DFT results

Mn3PdB4 in Pmmn, #59
functional: DFT (r2SCAN)
magnetic moment per atom: 0.9 μB/atom